According to HSE06 hybrid DFT, the neutral In_Ga defect (site 3 of 5) in In2Ga5AlP8 (P3m1) (48-atom simulation cell) has a calculated widest band gap in the vicinity of the Fermi level of 1.537 eV and a calculated ε(lowest unoccupied) − ε(highest occupied) of 1.537 eV.
At the PET-OMat-S (machine-learned potential) level, BaSrUNiO6 (F-43m) shows an incompressibility of 114 GPa.
According to r2SCAN meta-GGA, the (100) surface of Pd3In2As (Cmc21) (slab thickness = 5.8 Å) (remark: doubtful: the cells may differ in a second way, such as a distortion that only some of them made, so their differences needn't come from the stated change) has an E_vac − E_F of 4.48 eV.
At the r²SCAN+rVV10 level, the Sn_Si defect in CuSiO3 (Pmma) (25% Sn substitution) (remark: not the ground state) shows a total spin moment m_s of the cell of 4 μB and a largest local magnetic moment (spin contribution) of 0.712 μB.
According to DFT-LDA, La2BiTe (I41/amd) (remark: doubtful: it includes the strain energy of another functional's geometry) has an enthalpy of formation of -1.32 eV atom⁻¹.
According to r2SCAN meta-GGA, a slab model of the (100) surface of La2NBi (t ≈ 7 Å, outermost La atoms replaced with In) has an E_vac − E_F of 3.61 eV.
At the HSE06 hybrid DFT level, the (001) surface of Mg5In6Ga (Immm) (slab thickness = 6.7 Å) (remark: doubtful: it includes the strain energy of another functional's geometry) shows a surface energy σ of 0.65 J/m2.
According to v2-sregTM, the (110) surface of LaRhAl2 (Cmcm) (slab thickness = 11.8 Å) has an E_vac − E_F of 4.34 eV.
At the HSE06 hybrid DFT level, the S_Br defect (site 2 of 2) in FeZrBr6 (C2/m) (1 in every 24 substituted) (remark: doubtful) shows a calculated widest band gap in the vicinity of the Fermi level of 1.678 eV.
According to r2SCAN meta-GGA, the (100) surface of CrMnSb2O8 (Cmmm) (9.6 Å film) (remark: not the ground state) has an electronic DOS in a window of about ±0.2 eV centered on the Fermi energy of 0.273 states/eV per atom, a spin polarisation in the vicinity of the Fermi level of 63.63 % and a largest local magnetic moment (spin contribution) of 3.548 μB.
At the LAK level, LiNbO3-type MgTiO3 (R3c) shows a calculated widest band gap in the vicinity of the Fermi level of 4.084 eV and a calculated ε(lowest unoccupied) − ε(highest occupied) of 4.084 eV. Experiment gives MgTiO3 (R-3) a band gap of 3.7 eV (298 K).
At the DFT (PBEsol) level, the (100) surface of Pt5Cu (C2/m) (slab thickness = 17.4 Å) shows an electronic DOS in a window of about ±0.2 eV centered on the Fermi energy of 1.238 states/eV per atom.